Calculated properties

hybrid DFT (HSE06) predicts that Co₂Fe₅Mn(010) (Cmm2) (3.9 Å thick) has a net moment of 2.69 μB/atom.
DFT (PBEsol) gives a neutral native Ag interstitial in Cu₃Ag₄ (R3m) (28-atom supercell) a density of states within about 0.4 eV of the Fermi level of 0.279 states/eV per atom.
hybrid DFT (HSE06) predicts that AuRu₄Sc₅(110) (P4/mmm) (9.1 Å thick) (remark: doubtful: it includes the strain energy of another functional's geometry) has a surface energy of 1.97 J/m2.
hybrid DFT (HSE06) gives CuCaSb (P6₃/mmc) (remark: doubtful) a calculated band gap of 0.34 eV.
PET-OMat-S (machine-learned potential) gives CsVAs2S7 (C2) an energy of formation of -0.44 eV/atom.
MACE-MPA-0 (machine-learned potential) gives K2AcBiTe4 (P2/m) an energy of formation of -1.08 eV/atom.
HISS predicts that a neutral vanadium-on-S antisite in VCsS₂O₈ (P-3) (36-atom supercell) (remark: doubtful) has a calculated widest gap near the Fermi level of 2.468 eV.
GLLB-SC predicts that Cd2TeSe (P-4m2) has a hole mass (harmonic mean over directions) of 0.207 m_e.
r2SCAN+rVV10 predicts that a neutral O vacancy (4-fold site) in BaCo2P2O8 (R-3) (52-atom cell, from the pure elements) (remark: doubtful: it includes the strain energy of another functional's geometry) has a defect formation energy of 3.66 eV.
DFT (r2SCAN) predicts that a substitutional Fe impurity at the vanadium site in Ga₂V₂Nb (P4/mbm) (1 of 12 replaced) (remark: doubtful) has a density of states within about 0.4 eV of the Fermi level of 0.581 states/eV per atom, a spin polarisation near the Fermi level of 1.70 %, a net spin moment of the cell of 2.529 μB and a largest spin moment on one atom of 2.604 μB.
DFT (PBEsol) gives a (001) surface slab of InAgSr₃ (t_film ≈ 11 Å, surface ∥ parent {110}_tet, Sn replacing the outermost In) a work function of 2.97 eV.
HSE12s predicts that the (10-10) surface of MgScGa (P63/mmc) (8.2 Å film) has a calculated band gap of 0.00 eV.
HSE12 gives SrHN(100) (I4mm) (9.4 Å thick) an ionization energy of 2.58 eV.
DFT (r2SCAN) gives A15 AlV₃ a density of states within about 0.4 eV of the Fermi level of 1.196 states/eV per atom, a spin polarisation near the Fermi level of -14.32 % and a largest spin moment on one atom of 0.470 μB.
DFT (LDA) predicts that Sc₅GeSe₅ (C2/m) (remark: doubtful: it includes the strain energy of another functional's geometry) has an energy of formation of -1.66 eV/atom.
r2SCAN+SOC predicts that PtPdNb₂Ge₂ (Pmc2₁) has a volume of 15.9 Å³/atom.